Computed values

formula  space group  case  theory  remark  electron work function [eV]
Np$_2$Pt$_2$In(100) slab  #127  7.6 Å thick layer  DFT (LDA)  not the ground state  3.47